Simulation summary

| compound | symmetry | case | method | remark | result |
|---|---|---|---|---|---|
| CsKCd$_2$As$_2$ | #156 | - | PET-OMat-S+D3(BJ) (machine-learned potential) | without LO-TO splitting | highest phonon wavenumber at q = 0 (without LO–TO splitting) 182 cm⁻¹ |
| AlBNSb | #156 | - | hybrid DFT (HSE06) | - | theoretical energy gap 0.00 eV |
| RuCoSi | #129 | -3% (001) biaxial strain | DFT-PBEsol | - | out-of-plane strain ε$_⊥$ for the (001) orientation 2.770 % |
| bismuth oxytelluride | #139 | sheared by +4.5% between the [100] and [001] axes | DFT (r2SCAN) | - | theoretical min. direct gap 1.377 eV |
| FrKAlAgCl$_6$ | #216 | - | DFT (r2SCAN) | - | median optical transition energy E$_{med}$ 10.12 eV |
| CoNi$_2$Ge$_4$ | #166 | - | MACE-MPA-0 (machine-learned potential) | - | V/N 14.8 A^3/atom |
| MgY$_2$ | #139 | +2.25% (100) biaxial strain, out-of-plane dimension fixed | DFT-PBEsol | - | theoretical energy gap 0.00 eV |
| Rh2O3(II)-type ferric oxide | - | -0.75% (100) biaxial strain | DFT (r2SCAN) | - | maximum first-shell bond length around iron 2.186 angstrom; out-of-plane strain ε$_⊥$ for the (100) orientation 0.848 % |